| crystal | symmetry | method | cell volume per atom [A^3/atom] |
|---|---|---|---|
| triclinic Pb4CdHgS4Se2 | No. 1 | HSE | 27.5 |